Computed values

An O atom (neighbours Ga at 1.81 Å (which has 4 O), Zn at 2.04 Å (4 O), In at 2.13 Å (5 O)) in amorphous multicomponent oxide with In, Ga and Zn cations in a mole ratio of 1:1:2 (defect-free, quenched sample 2, 1 eV broadening, energy scale calibrated to ZnO's measured peak) was studied in r2SCAN with a full core hole (remark: such values missed their lab check; a learned potential made the glass), where its onset energy of the oxygen K-edge NEXAFS spectrum at the 0.25 Mb level equals 531.62 eV, its O K-edge XAS centroid (528–548 eV) equals 538.37 eV, its energy position of peak 1 of 3 in the O K-edge X-ray absorption near-edge structure equals 534.1 eV, its energy of the 2nd of 3 maxima in the oxygen K-edge X-ray absorption spectrum equals 536.6 eV and its energy of the 3rd of 3 absorption maxima at the oxygen K edge equals 544.9 eV.